Simulation summary

1. CaGe(BO3)2 in R-3: HSE06 calculated E_gap 6.70 eV
2. (121) olivine-type Ca2SiS4 surface: r²SCAN IP 5.58 eV
3. Zn7IrO4(O2)6 in P1: r²SCAN formation energy per atom -0.81 eV/atom
4. low cristobalite (SiO2): HSE06 calculated E_gap 7.63 eV [measured: SiO2 (amorphous, fused silica): band gap 9.0 eV (298 K)]
5. ScNi3Ga2 intermetallic in C2/m: r²SCAN compression modulus 148 GPa
6. Ni4Pd intermetallic in Immm: r²SCAN formation energy per atom 0.04 eV/atom
7. VCd16Sn15As24P8 in P1: r2SCAN+rVV10 (remark: the magnetic order is undecided) maximum on-site magnetic moment 1.11 μB, net magnetization 0.01 T, min(E_non-FM) − EFM 0.0 meV per magnetic atom
8. CuCrAs2S6 in P21/c: r2SCAN+rVV10 formation energy per atom -0.30 eV/atom
9. silver palladium sulfide (AgPd5S8) in F-43m: r²SCAN ρ 5.70 g/cm³, decomposition energy ΔEd (compound minus competing phases) 81 meV per atom, cohesive energy Ec 3.64 eV/atom, total density of states (TDOS) at EF 0.47 per eV per atom
10. strontium iridium tantalum oxide (Sr2IrTaO6) in C2/m, (11-1) surface: r²SCAN surface formation energy 1.53 J/m^2
11. praseodymium platinum silicide (PrPt2Si) in Pnma, (101) surface: r²SCAN E_vac − EF 2.78 eV
12. KGe2VO6 in C2/c: r2SCAN+U calculated E_gap 1.44 eV
13. LiBC in P63/mmc: r2SCAN+rVV10 ρ 2.18 g/cm³, decomposition energy ΔEd (compound minus competing phases) -88 meV per atom, cohesive energy Ec 5.66 eV/atom
14. Ga2SiTe in I-42d, start: r²SCAN: G0W0@r2SCAN smallest direct energy gap from single-shot GW with r²SCAN orbitals and eigenvalues 1.68 eV, minimum direct gap minus fundamental gap from G0W0 on top of r2SCAN 0.12 eV
15. α-AlF3 in R-3c: r²SCAN ρ 3.24 g/cm³, decomposition energy ΔEd (compound minus competing phases) -3833 meV per atom, cohesive energy Ec 5.43 eV/atom [measured: density 3.18 g/cm³, cohesive energy 510 kcal/mol (298 K)]
16. In2TeSe4 in I4/m, (100) surface: the study of adsorption in HSE06+D4 (starting from r2SCAN+rVV10's structures) adsorption energy E_ads of CO calculated using HSE06 with the D4 dispersion correction -0.29 eV